r²SCAN predicts that Pd replacing Ir in CsCl-type IrAl (1 in 16) has a density of electronic states g(E) within roughly 0.4 eV on either side of the Fermi level of 0.321 states/eV per atom.

r²SCAN predicts that P substituting for Si (site 2 of 3) in Ge13Si3 (space group Cm) (1 in 12) has a calculated energy gap between occupied and unoccupied states of 0.000 eV.

optPBE-vdW gives Ga replacing Pd in Pd-In compound Pd3In7 (space group Im-3m) (1 in 12) (remark: doubtful: it includes the strain energy of another functional's geometry) a substitution energy E_sub of 1.73 eV.

BEEF-vdW predicts that the (001) surface plane of zirconium copper germanide ZrCuGe (space group P4/nmm) (20.0 Å film) has a density of electronic states g(E) within roughly 0.2 eV on either side of the Fermi level of 0.534 states/eV per atom.

WC predicts that NiAu4Cu3Sn4 (space group Pmmm) has a density of electronic states g(E) within roughly 0.4 eV on either side of the Fermi level of 0.387 states/eV per atom.

vdW-DF2 gives the (110) surface of Fe2CoNi (space group Pmmm) (4.0 Å film) a work function φ of 4.73 eV.

rMS-RPBEl predicts that the (010) surface of Ca2MgS3 (space group Immm) (13.8 Å film) has an electron affinity χ of 1.69 eV.

GGA-PBEsol gives the (100) surface plane of La-Au-Zn-Ga compound LaAu2ZnGa (space group I-4m2) (6.5 Å film) a calculated energy band gap of 0.00 eV.

PET-OMat-S (machine-learned potential) gives a neutral Ba vacancy (5-fold site) in Ba5InAl5 (space group P-6m2) (33-atom cell, from the pure elements) a defect formation energy of 1.62 eV.

r²SCAN gives Sn replacing Sb in C2 P1 Sb1 Sc4 (space group P-6m2) (1 in 4) (remark: doubtful) a substitution energy E_sub of 0.29 eV.

HSE predicts that the (100) surface plane of platinum zinc silicide Pt7ZnSi2 (space group I4/mmm) (3.9 Å film) has a calculated energy band gap of 0.00 eV.

GGA-PBEsol gives the (010) surface plane of Rh-Cu-Al compound RhCu5Al6 (space group Cmmm) (18.9 Å film) a density of electronic states g(E) within roughly 0.2 eV on either side of the Fermi level of 0.252 states/eV per atom.

GGA-PBEsol gives O substituting for N (site 3 of 6) in ScAl2B3N6 (space group Cm) (5.56% O) an a-axis length of 11.02 Å, a b of 2.846 Å, a lattice constant c of 6.756 Å, an average distance from the dopant site to its 2 nearest neighbors of 1.638 Å and an atomic volume change ΔΩ/Ω0 of 0.629 %.

GGA-PBEsol gives the (101) surface plane of Co-Pt-Ni-Al compound Co2PtNi2Al5 (space group P4/mmm) (8.3 Å film) a density of electronic states g(E) within roughly 0.2 eV on either side of the Fermi level of 0.622 states/eV per atom, a spin polarisation near the Fermi level of -16.19 % and a maximum local spin moment of 1.061 Bohr magnetons.

LDA gives a neutral vacancy on the S sublattice (site 6 of 7) in S7 Se1 Sn3 Zr1 (space group Pm) (36-atom cell, from the pure elements) (remark: doubtful: it includes the strain energy of another functional's geometry) a defect formation energy of 1.55 eV.

HSE gives Al2 Ga2 Hg1 Sb4 Te1 (space group Pm) an average volume per atom of 30.2 A^3/atom.

r²SCAN predicts that a neutral S-on-Se antisite (site 1 of 3) in S1 Sc4 Se5 (space group C2/m) (30-atom cell) has an average nearest-neighbor outward relaxation at the defect site of -0.072 Å and a largest host-atom relaxation distance of 0.075 Å.

GGA-PBEsol predicts that Bi1 Cs1 K3 O12 Ta3 (space group R-3m) (remark: doubtful) has a hole effective mass (harmonic mean over directions) of 1.437 m0.

HSE gives the (110) surface of Pd2Ag2Al (space group I4/mmm) (6.1 Å film) (remark: doubtful: it includes the strain energy of another functional's geometry) an E_surf of 1.15 J/m^2.

vdW-DF2 predicts that a sheet of CuZnBi (space group Cmcm) (2 layers) (remark: doubtful: the k-mesh, or the interpolation on it, may be too coarse) has a cleaving energy of 0.26 J/m^2.

r²SCAN predicts that the neutral O interstitial in Ge8 S3 Se5 (space group P1) (32-atom cell) has a calculated width of the largest electronic gap close to EF of 1.327 eV and a calculated energy gap between occupied and unoccupied states of 1.327 eV.

r²SCAN predicts that the neutral H interstitial in Zr-In-Al compound Zr3In2Al (space group P4/mmm) (24-atom cell, from the pure elements) has a defect formation energy of -0.08 eV.

GGA-PBEsol gives the (001) surface of V4GaS8 (space group F-43m) (14.3 Å film) a work function φ of 5.17 eV.

PET-OMat-S (machine-learned potential) predicts that a neutral vacancy on the Ge sublattice (site 1 of 3) in lanthanum palladium ruthenium germanide La2Pd3RuGe4 (space group P-4m2) (30-atom cell, from the pure elements) has a defect formation energy of 1.16 eV.